Calculated properties

* Ba₂YCoO₅ (P2₁/c): r2SCAN+U shear modulus G 40 GPa, Young's modulus 104 GPa
* MgTe (R-3m): r2SCAN+rVV10 shear modulus G 27 GPa, Young's modulus 68 GPa
* Pt₂TiO₆ (Pnnm): r2SCAN shear modulus G 105 GPa, Young's modulus 274 GPa
* stannite CuZn₂GaS₄: r2SCAN shear modulus G 37 GPa, Young's modulus 97 GPa
* PdSbTe (P213): r2SCAN+rVV10 shear modulus G 37 GPa, Young's modulus 99 GPa
* ScZrPd₆ (P4/mmm): r2SCAN shear modulus G 82 GPa, Young's modulus 212 GPa
* ZnIn₃S₄ (R-3m): r2SCAN shear modulus G 16 GPa, Young's modulus 40 GPa
* Os₄GeSi₃ (P4/mmm): PBEsol shear modulus G 131 GPa, Young's modulus 344 GPa
* Li₄Al₃Te₆I (R3): r2SCAN shear modulus G 13 GPa, Young's modulus 34 GPa
* Mg₂Ti₃C₂O₃ (R-3m): r2SCAN shear modulus G 142 GPa, Young's modulus 346 GPa
* RaTcO3 (R-3m): r2SCAN shear modulus G 54 GPa, Young's modulus 139 GPa
* BaSrPH (P2₁/c): r2SCAN+rVV10 shear modulus G 21 GPa, Young's modulus 53 GPa